Computed values

Calculations on the (010) facet of orthorhombic Ni$_{2}$Pd$_{4}$Pt$_{3}$ (space group Cmmm, no. 65) with DFT-r2SCAN yield a work function Φ of 5.02 eV.
With DFT-r2SCAN, we obtain for the (001) surface of W5Re2Ge2 (space group I4/mmm) a work function Φ of 4.45 eV.
With DFT-r2SCAN, we obtain for the (10$\bar{1}$0) facet of hexagonal Zr$_{2}$Pb (space group P6$_{3}$/mmc, no. 194) a work function Φ of 3.61 eV.
With DFT-r2SCAN, we obtain for the (113) facet of monoclinic Ti$_{3}$NiSi$_{3}$ (space group C2/m, no. 12) (spin-unpolarized) a work function Φ of 4.64 eV.
With DFT-r2SCAN, we obtain for the (112) facet of tetragonal Ta$_{3}$Co$_{2}$Pd$_{2}$ (space group I4/mmm, no. 139) a work function Φ of 4.29 eV.
With DFT-r2SCAN, we obtain for the (110) facet of B2 OsSi a work function Φ of 5.10 eV.
Calculations on the (100) facet of tetragonal YFe$_{4}$P$_{2}$ (space group P4$_{2}$/mnm, no. 136) with DFT-r2SCAN yield a work function Φ of 4.51 eV.
With DFT-PBEsol, we obtain for the (112) surface of ScTiTaOs4Al (space group P4/mmm) a work function Φ of 4.59 eV.
With DFT-PBEsol, we obtain for the (103) facet of orthorhombic LaTi$_{3}$NbN$_{5}$ (space group Pmmn, no. 59) a work function Φ of 2.85 eV.
Calculations on the (031) facet of orthorhombic Ni$_{2}$PtSi$_{6}$ (space group Immm, no. 71) (spin-unpolarized) with DFT (LDA) yield a work function Φ of 4.67 eV.
With DFT-r2SCAN, we obtain for the (100) facet of B33 ZrAl a work function Φ of 3.20 eV.
Calculations on the (201) surface of ScFeB2 (space group Pnma) with DFT-r2SCAN yield a work function Φ of 3.92 eV.
With DFT-r2SCAN, we obtain for the (100) surface of Mo2P (space group Pnnm) a work function Φ of 4.92 eV.
With DFT-r2SCAN, we obtain for the (10-12) surface of ZrOs2 (space group P63/mmc) a work function Φ of 4.09 eV.
With DFT-r2SCAN, we obtain for the (101) facet of tetragonal Cr$_{4}$ReB$_{3}$ (space group I4/mcm, no. 140) a work function Φ of 4.61 eV.
With r²SCAN+rVV10, we obtain for the (001) facet of triclinic Pd$_{19}$Ga$_{2}$Te$_{30}$Br$_{6}$ (space group P$\bar{1}$, no. 2) a work function Φ of 6.06 eV.
With DFT-r2SCAN, we obtain for the (100) facet of monoclinic Pt$_{8}$Al (space group C2/m, no. 12) a work function Φ of 5.45 eV.
With DFT-r2SCAN, we obtain for the (112) facet of tetragonal Rh$_{2}$HfSn (space group I4/mmm, no. 139) a work function Φ of 4.21 eV.
With DFT-r2SCAN, we obtain for the (001) surface of BaNiGaO (space group P4/nmm) (no spin) a work function Φ of 1.25 eV.
With DFT-r2SCAN, we obtain for the (11-20) surface of Si4BC4P (space group R3m) a work function Φ of 5.08 eV.
Calculations on the (100) facet of orthorhombic Mg$_{4}$TiPd$_{5}$ (space group Cmmm, no. 65) with DFT-r2SCAN yield a work function Φ of 4.20 eV.
With DFT-r2SCAN, we obtain for the (321) facet of cubic Zr$_{3}$Al (space group Pm$\bar{3}$n, no. 223) a work function Φ of 3.53 eV.
Calculations on the (210) facet of orthorhombic MnAs$_{2}$ (space group Pnnm, no. 58) with DFT-r2SCAN yield a work function Φ of 5.10 eV.
With DFT-r2SCAN, we obtain for the (101) facet of monoclinic NiPd$_{3}$Si$_{4}$ (space group C2/m, no. 12) (spin-unpolarized) a work function Φ of 4.88 eV.
With DFT-r2SCAN, we obtain for the (4-1-32) surface of MnCo6Ni6B (space group R-3) a work function Φ of 4.60 eV.
With DFT-r2SCAN, we obtain for the (40$\bar{1}$) facet of monoclinic Pd$_{16}$B$_{3}$ (space group C2/c, no. 15) a work function Φ of 5.04 eV.
Calculations on the (10$\bar{1}$0) facet of trigonal Mn$_{3}$CoAs$_{4}$ (space group P$\bar{3}$m1, no. 164) with DFT-r2SCAN yield a work function Φ of 4.95 eV.
Calculations on the (211) facet of cubic Mo$_{3}$Sb (space group Pm$\bar{3}$n, no. 223) with DFT-r2SCAN yield a work function Φ of 4.13 eV.
Calculations on the (301) facet of tetragonal Fe$_{4}$Co$_{5}$ (space group I4/mmm, no. 139) with DFT-r2SCAN yield a work function Φ of 4.86 eV.
Calculations on the (10$\bar{1}$1) facet of hexagonal Mg$_{2}$Zn (space group P6$_{3}$/mmc, no. 194) with DFT-r2SCAN yield a work function Φ of 3.67 eV.
Calculations on the (111) facet of tetragonal ScRu$_{2}$Ga (space group P4/mmm, no. 123) with DFT-r2SCAN yield a work function Φ of 4.31 eV.
With DFT-r2SCAN, we obtain for the (013) surface of Mn3ZnB4 (space group Pmmm) a work function Φ of 4.65 eV.